Simulation summary

Within r²SCAN with HSE06 band edges, Si-site P in SnZn2SiN4 (space group No. 31) (chemical potential limit: equilibrium with host decomposition phases) is found to have a defect formation energy at mid-gap of -0.08 eV.
Within HSE06+SOC, conduction electrons in InLaF6 (space group No. 225) is found to have a thermoelectric power (TEP) at 300 K with doping of 1e+18 per cubic centimetre of -445 uV/K, a thermoelectric power (TEP) at 300 K with doping of 1e+19 per cubic centimetre of -251 uV/K, a thermoelectric power (TEP) at 300 K with doping of 1e+20 per cubic centimetre of -91 uV/K and a thermoelectric power (TEP) at 300 K with doping of 1e+21 per cubic centimetre of -21 uV/K.
FeBaRbH6 (space group No. 216) was studied in DFT-r2SCAN, where its average atomic basin volume of rubidium from Bader analysis equals 25.0 Å^3, its average atomic basin volume of barium from Bader analysis equals 28.2 Å^3, its average atomic basin volume of iron from Bader analysis equals 11.1 Å^3 and its average atomic basin volume of hydrogen from Bader analysis equals 10.7 Å^3.
Co6La12Ca (space group No. 204) was studied in r²SCAN+SOC, where its μ_orb of Ca (spins ∥ b) equals 0.002 μB and its orbital moment μL of Ca for spins parallel to the a axis equals 0.002 μB.
Within r²SCAN+U, Fe2H3P3O9 (space group No. 176) (T = 600 K) is found to have a cutoff frequency for 90% of the phonon heat transport of 177 cm-1.
Within DFT-r2SCAN, CuReCl6 (space group C2/m) is found to have a TC of 30 K, a magnetic transition temperature from mean-field theory (MFT) of 86 K, a spin-wave bandwidth of 66 meV, a spin-wave exchange stiffness D of 44 meV Å² and an Aex of 0.19 pJ/m.
Within r²SCAN+SOC, RuNi4Y2Ge3 (space group No. 115) is found to have an orbital contribution to the Ru magnetic moment with spins oriented along the c axis of 0.042 μB and an orbital moment μL of Ru for spins parallel to the a axis of 0.052 μB.
MnIn2SeS3 (space group P1) was studied in r²SCAN+rVV10, where its RMS atomic displacement (Mn, a axis, 298 K) equals 0.123 Å, its b-axis RMS displacement of Mn at 298 K equals 0.120 Å, its rms displacement of Mn along c at 298 K equals 0.124 Å, its RMS atomic displacement (In, a axis, 298 K) equals 0.122 Å, its b-axis RMS displacement of In at 298 K equals 0.122 Å and its rms displacement of In along c at 298 K equals 0.116 Å.